HSE06 predicts that Hf₂SnC (hafnium tin carbide) (space group R3m) has a formation energy of -0.84 eV/atom.

PBEsol predicts that CaZnAuAl (space group Cmc2₁) has a formation energy of -0.53 eV/atom.

r2SCAN+D3(BJ) gives Lu2Ge2O7 (space group C2/m) a formation energy of -2.84 eV/atom.

r²SCAN predicts that Ce₂N₂Se (space group P3̄m1) has a formation energy of -1.90 eV/atom.